Simulation summary

At the LDA level, monoclinic Al3InS4Se2 (space group No. 8) (remark: doubtful: it includes the strain energy of another functional's geometry) shows a formation energy from the elements of -0.91 eV/atom.